## orthorhombic Pr<sub>2</sub>NiO<sub>4</sub> in Cmce, #64
r2SCAN+U results
maximum sphere-projected spin moment m<sub>s</sub> without 4f moments: 1.61 Bohr magnetons
splitting between spin-up and spin-down bands averaged over the top 1 eV of filled states: 0.015 eV
average spin splitting within 1 eV above the conduction band minimum: 0.024 eV
total energy of the lowest non-AM ordering minus that of the lowest AM ordering: -0.1 meV per magnetic atom

## TbMnSi in P4/nmm
r2SCAN results
maximum sphere-projected spin moment m<sub>s</sub> without 4f moments: 3.60 Bohr magnetons

## NaHoNiWO6 in P21
r2SCAN+U results
maximum sphere-projected spin moment m<sub>s</sub> without 4f moments: 1.70 Bohr magnetons
total energy of the lowest non-AM ordering minus that of the lowest AM ordering: -4.2 meV per magnetic atom

## NdMnPO in P4/nmm
r2SCAN results
maximum sphere-projected spin moment m<sub>s</sub> without 4f moments: 3.67 Bohr magnetons

## NdVO3 in P-1
r2SCAN+U results
maximum sphere-projected spin moment m<sub>s</sub> without 4f moments: 1.49 Bohr magnetons
total energy of the lowest non-AM ordering minus that of the lowest AM ordering: -0.3 meV per magnetic atom

## SmCrGe<sub>3</sub> (samarium chromium germanide) in P6<sub>3</sub>/mmc, #194
r2SCAN results
maximum sphere-projected spin moment m<sub>s</sub> without 4f moments: 2.65 Bohr magnetons
total energy of the lowest non-AM ordering minus that of the lowest AM ordering: -80 meV per magnetic atom

## NdMnGe in P4/nmm
r2SCAN results
maximum sphere-projected spin moment m<sub>s</sub> without 4f moments: 3.90 Bohr magnetons

## LiSm2IrO6 in P21/c
r2SCAN results
maximum sphere-projected spin moment m<sub>s</sub> without 4f moments: 0.80 Bohr magnetons
total energy of the lowest non-AM ordering minus that of the lowest AM ordering: -21 meV per magnetic atom